DFT results

r2SCAN0 predicts that germanium tetrahydride (GeH4) (I-43m, No. 217) has a calculated electronic band gap of 8.6 eV.
LDA predicts that NbMoRuPt (F-43m, No. 216) has a calculated electronic band gap of 0.0 eV.
r2SCAN gives Mo4NiGaS8 (F-43m, No. 216) an average volume per atom of 17 Å³/atom.
r2SCAN gives Os4FeGa5 (P4/mmm, No. 123) ((110) in-plane biaxial strain of -0.8%) a calculated electronic band gap of 0.0 eV.